DFT results

[DFT-PBEsol] Hf₃Nb₂Cr₃N₈ (Pm): density of states within about 0.4 eV of the Fermi level = 0.324 states/eV per atom, spin polarisation near the Fermi level = -10.91 %, largest spin moment on one atom = 2.005 μB
[DFT-r2SCAN] Zn₅Ge₃O₈ (Cm): density of states within about 0.4 eV of the Fermi level = 0.056 states/eV per atom
[WC] HfTi2NbO8 (Imm2): density of states within about 0.4 eV of the Fermi level = 0.457 states/eV per atom, spin polarisation near the Fermi level = 30.05 %, largest spin moment on one atom = 0.279 μB
[rev-vdW-DF2] GeGa4Te7 (P-3m1), -1% uniaxial strain along [1-100] (remark: doubtful): density of states within about 0.4 eV of the Fermi level = 0.476 states/eV per atom, energy relative to the unstrained cell = 0.283 meV/atom
[DFT (LDA)] Pd4Au3Ag2In3 (P-3m1), at 12 GPa: density of states within about 0.4 eV of the Fermi level = 0.321 states/eV per atom
[DFT (LDA)] Pb₃ZrNb₂O₉ (Pm): density of states within about 0.4 eV of the Fermi level = 0.295 states/eV per atom
[RPBE] Fe₃Co₂Cu₇ (P4̄m2), at 4 GPa: density of states within about 0.4 eV of the Fermi level = 0.871 states/eV per atom, spin polarisation near the Fermi level = -63.00 %, largest spin moment on one atom = 2.635 μB
[DFT-PBE] InSb₅Al₂N₈ (I4̄m2): density of states within about 0.4 eV of the Fermi level = 0.446 states/eV per atom
[LAK] TaNbP₂ (P6̄): density of states within about 0.4 eV of the Fermi level = 0.355 states/eV per atom
[DFT-r2SCAN] HfTiSi₃Ge (Cm): density of states within about 0.4 eV of the Fermi level = 0.276 states/eV per atom
[DFT-PBEsol] Pt₄S₃Se₃Te₂ (Pm), +1.6% uniaxial strain along [010], other dimensions held (remark: doubtful): density of states within about 0.4 eV of the Fermi level = 0.242 states/eV per atom
[PBE+D3(BJ)] TaW₂MoS₈ (P3m1) (remark: doubtful): density of states within about 0.4 eV of the Fermi level = 0.173 states/eV per atom
[DFT-PBEsol] HfZrH₄ (P4/mmm) (remark: doubtful: the cells may differ in a second way, such as a distortion that only some of them made, so their differences needn't come from the stated change): density of states within about 0.4 eV of the Fermi level = 0.229 states/eV per atom, energy relative to the R-3m order = -6.567 meV/atom
[revTPSS] rhombohedral Bi (R3̄m) (remark: doubtful): density of states within about 0.4 eV of the Fermi level = 0.191 states/eV per atom
[rSCAN] NiO, two-dimensional structure: density of states within about 0.4 eV of the Fermi level = 0.593 states/eV per atom, spin polarisation near the Fermi level = -49.38 %, largest spin moment on one atom = 1.054 μB
[DFT (LDA)] W (I4/mmm): density of states within about 0.4 eV of the Fermi level = 0.763 states/eV per atom